Calculated properties

Q: What does transition-state theory on rev-vdW-DF2//r2SCAN+rVV10 give for the reaction MoCl5 → MoCl3* + Cl* + Cl* (in which further bonds part too) on bare C54-TiSi2(001) (1.57 nm² cell, gas at 10 Pa) (remark: this method missed its lab check on sticking probabilities; other bonds change too; the slab has a lower form)?
A: The log10 of the net rate per site in s⁻¹, ignoring competing reactions (150 °C) is 4.2, the log10 of the net rate per site in s⁻¹, ignoring competing reactions (250 °C) is 4.1, the log10 of the net rate per site in s⁻¹, ignoring competing reactions (350 °C) is 3.9 and the log10 of the net rate per site in s⁻¹, ignoring competing reactions (450 °C) is 3.7.

Task: estimate the transition-state theory on optB88-vdW//r2SCAN+rVV10 result for the reaction [C4H9O3P]H* + HfCl4 → [C4H9O3P]HfCl3* + HCl at a full inhibitor layer of butylphosphonic acid (bound by BuPO3H2 + OH* → PC4H10O3* + H2O; 5.6 per nm²), less one molecule per cell, on Cu2O(100) with 5.6 bridging OH per nm² (a model of copper's native oxide) (1.43 nm² cell, gas at 10 Pa) (remark: not checked against measurements; a chelated product may be lower; from a constrained structure, not a true saddle; the reference layer relaxed to a lower form; with estimated vibrations).
Answer: log10 of the net rate per site in s⁻¹, ignoring competing reactions (150 °C) -11.4, log10 of the net rate per site in s⁻¹, ignoring competing reactions (250 °C) -9.2 and log10 of the net rate per site in s⁻¹, ignoring competing reactions (350 °C) -7.7

Task: estimate the transition-state theory on r2SCAN+rVV10 result for the reaction RuO4 → RuO3* + O* (with further changes of bonds, opening one of the surface's Si-N bonds) on a-Si3N4 with 4.3 F/nm² and 4.3 NH/nm² (1.16 nm² cell, gas at 10 Pa) (remark: this method missed its lab check on sticking probabilities; a higher saddle may lie on the way; an unconfirmed saddle; an upper limit; its edge-sharing tetrahedra may be unusually reactive; one patch of a glass that a learned potential made; other bonds change too; the slab has a lower form; with estimated vibrations).
Answer: log10 of the net rate per site in s⁻¹, ignoring competing reactions (150 °C) -6.4, log10 of the net rate per site in s⁻¹, ignoring competing reactions (250 °C) -5.2, log10 of the net rate per site in s⁻¹, ignoring competing reactions (350 °C) -4.4 and log10 of the net rate per site in s⁻¹, ignoring competing reactions (450 °C) -3.9

Q: What does transition-state theory on optB88-vdW//r2SCAN+rVV10 give for the reaction RuO4 → RuO3* + O* at a full inhibitor layer of bis(dimethylamino)dimethylsilane (bound by SiMe2(NMe2)2 → SiC6H17N2* + ½ H2; 1.9 per nm²) on clean (0001) facet of Ru (1.57 nm² cell, gas at 10 Pa) (remark: not checked against measurements; from a constrained structure, not a true saddle; other bonds change too; the adsorbed precursor is ionized, so this holds only at about one per cell; the inhibitors move aside, over an unknown barrier; with estimated vibrations)?
A: The log10 of the net rate per site in s⁻¹, ignoring competing reactions (150 °C) is 4.3, the log10 of the net rate per site in s⁻¹, ignoring competing reactions (250 °C) is 4.3 and the log10 of the net rate per site in s⁻¹, ignoring competing reactions (350 °C) is 4.2.